{"compound": "Al2In3NP4", "space_group": "Imm2", "method": "HSE06", "theoretical energy gap [eV]": 0.87}